Simulation summary

crystal & symmetry & case & functional & result \\
\hline
ScGaAlN$_{3}$ (scandium gallium aluminum nitride) & P3m1, trigonal & - & GW (G0W0@LDA) & computed band gap E$_{g}$ 3.71 eV \\
Ta$_{3}$NbS$_{8}$ (tantalum niobium sulfide) & - & two-dimensional (2D) nanosheet & DFT (r2SCAN) & electron work function 6.10 eV \\
In$_{5}$Ga$_{3}$Te$_{8}$ (indium gallium telluride) & C2, monoclinic & -0.8% (100) biaxial strain & PET-OMAD-S (machine-learned potential) & atomic volume 29.1 A^3/atom \\
Mn-Rh-Cd compound MnRhCd$_{2}$ & Fm$\bar{3}$m, cubic & under 3 GPa pressure & DFT-PBE & net magnetic moment μ 0.91 Bohr magnetons per atom \\
MgNd10FeSb4 & I422 & - & DFT-PBE & cell parameter a 12.39 Å; c lattice constant 6.226 Å \\
calcite-type zinc carbonate & - & -3% (10$\bar{1}$0) biaxial strain & HSE06@PBE & computed band gap E$_{g}$ 5.74 eV \\
BaCd2S3 & Cmmm & - & DFT-PBE & average DOS within approximately ±0.2 eV of the Fermi level 0.087 states/eV per atom \\
Cu3CTe & Amm2 & - & DFT (r2SCAN) & average DOS within approximately ±0.2 eV of the Fermi level 0.467 states/eV per atom \\